Calculated properties

PtAl2 in Fm-3m, fluorite-type structure, in biaxial tension in (110), equal strains in the plane, free along its normal / r²SCAN (remark: past the first instability in r2SCAN) / Al–Al distance for the most elongated neighbor pair under 4% biaxial strain: 3.255 angstrom / Al–Al distance for the most elongated neighbor pair under 4.5% biaxial strain: 3.299 angstrom / Al–Al distance for the most elongated neighbor pair under 5% biaxial strain: 3.346 angstrom / Al–Al distance for the most elongated neighbor pair under 5.5% biaxial strain: 3.394 angstrom / Al–Al distance for the most elongated neighbor pair under 6% biaxial strain: 3.452 angstrom
ZrAl3 in I4/mmm, tetragonal, D0₂₃, [001] tension, lattice free to relax in all other stress components / r²SCAN / length of the most stretched Al–Al bond at 0% tensile strain: 2.929 angstrom / length of the most stretched Al–Al bond at 1% tensile strain: 2.945 angstrom / length of the most stretched Al–Al bond at 2.5% tensile strain: 2.974 angstrom / length of the most stretched Al–Al bond at 5% tensile strain: 3.024 angstrom / length of the most stretched Al–Al bond at 7.5% tensile strain: 3.079 angstrom / length of the most stretched Al–Al bond at 10% tensile strain: 3.137 angstrom